Simulation summary

PBE gives the (110) face of L21 ScCu2In (thickness t = 6.7 Å) a density of states within about 0.2 eV of the Fermi level of 0.636 states/eV per atom.

PBE gives the (11-20) surface of AuCu3 in R-3m (5.4 Å film) (remark: doubtful: the k-mesh, or the interpolation on it, may be too coarse) a density of states within about 0.2 eV of the Fermi level of 0.334 states/eV per atom.